{"compound": "Hf (hafnium metal)", "space_group": "No. 194", "system": "γ-line for a rigid shift of 1/3[1-100] on the (0001) plane", "method": "LDA on r2SCAN geometries", "remark": "not checked against measurements", "γus (normal relaxation only) [mJ/m²]": 416, "γ-surface energy at the full slip vector, atoms relaxed only perpendicular to the slip plane [mJ/m²]": 336}
{"compound": "gaseous Ta(C5Me5)(CH2tBu)2(NtBu) (CH2tBu has SMILES CC(C)(C)[CH2-])", "system": "from the crystal with space group P21/c, 4 formula units per primitive cell", "method": "rev-vdW-DF2", "permanent electric dipole moment (μ) [D]": 3.14, "mean Ta-N bond length [Å]": 1.802, "mean Ta-C bond length [Å]": 2.413}
{"compound": "an isolated pair of neutral S and Br atoms", "system": "lowest electronic state found, relative to the separate atoms", "method": "scalar-relativistic Hartree-Fock", "remark": "not checked against measurements", "interaction energy at a separation of 0.5 Å [eV]": 1129.8, "interaction energy at a separation of 0.6 Å [eV]": 627.4, "interaction energy at a separation of 0.7 Å [eV]": 376.7, "interaction energy at a separation of 0.8 Å [eV]": 242.7, "interaction energy at a separation of 0.9 Å [eV]": 162.7, "interaction energy at a separation of 1 Å [eV]": 109.3}
{"compound": "dissociation of adsorbed SiH3 into adsorbed SiH2 and H on Mo(110)", "method": "harmonic transition-state theory on RPBE//rev-vdW-DF2", "log10 of the forward rate coefficient in s⁻¹ at 200 °C": 12.0, "log10 of the forward rate coefficient in s⁻¹ at 300 °C": 12.2, "log10 of the forward rate coefficient in s⁻¹ at 400 °C": 12.3, "log10 of the reverse rate constant in s⁻¹ at 300 °C, per site at unit coverages": 8.6}
{"compound": "single Ir adatom at an Ag-substituted B-type step of Ir(111), with every second edge atom replaced by Ag", "method": "r2SCAN+rVV10", "remark": "this method missed its lab check on barriers; the adatom is metastable, as it's lower once it enters or rearranges the surface; the added element's arrangement is assumed", "activation energy for adatom hopping on the upper terrace [eV]": 0.501, "diffusion barrier for hopping along the lower step edge [eV]": 0.664, "step-descent barrier by hopping, from the upper step edge [eV]": 1.664, "Schwoebel barrier for hopping over the step edge (descent saddle less terrace saddle) [eV]": 0.879, "step-descent barrier by exchange, from the upper step edge [eV]": 0.495, "ESB for descent by exchange (descent transition state relative to terrace transition state) [eV]": -0.290}
{"compound": "a shorted capacitor of wurtzite Al0.67Sc0.33N (0001) between W(110) electrodes", "system": "8 cation planes thick, ordered alloy with zigzag chains of the rarer cation, bcc W strained to fit the film, abrupt single-domain model", "method": "TASK on r2SCAN+rVV10 geometries", "remark": "the same calculation in HSE06 missed its lab check", "EC − EF at the interface that the polarisation points away from [eV]": 1.32, "n-type Schottky barrier with polarisation pointing towards the interface [eV]": 1.87, "hole injection barrier at the electrode from which the polarization points away [eV]": 2.67, "p-type SBH (polarization into the interface) [eV]": 2.12}
{"compound": "fluorinated monoclinic HfO2(-111), with 18.3 F per nm²", "system": "O atom (bonded to H and C, and to Hf of the surface; donating an H bond to F) of intact adsorbed MeOH, coverage 0.76 per nm²", "method": "r2SCAN ΔSCF on r2SCAN+rVV10 geometries", "remark": "not checked against measurements; the surface is metastable, as it has a lower form; a bond of the surface opens", "O 1s core-level shift (CLS) with respect to O bonded to H and C in gas-phase MeOH [eV]": 0.97, "initial-state part of the O 1s shift (relative to O bonded to H and C in gaseous MeOH) [eV]": 2.95, "final-state (screening) part of the O 1s shift (relative to O bonded to H and C in gaseous MeOH) [eV]": -1.98}
{"compound": "4H-carborundum", "space_group": "No. 186", "system": "Ta replacing Si, Si(k) site, total magnetization 0 μ_B (q = +1) and 1 μ_B (q = 0)", "method": "r²SCAN", "remark": "such values missed their lab check", "E_rel (q = +1, from the q = 0 geometry) [eV]": 0.35, "mean number of phonons emitted (Huang–Rhys factor) on relaxing in charge state +1 from the charge 0 geometry": 9.6, "effective phonon energy at charge +1, +1/0 configuration coordinate [meV]": 30, "E_rel (q = 0, from the q = +1 geometry) [eV]": 0.30, "mean number of phonons emitted (Huang–Rhys factor) on relaxing in charge state 0 from the charge +1 geometry": 8.5, "effective phonon energy at charge 0, +1/0 configuration coordinate [meV]": 27}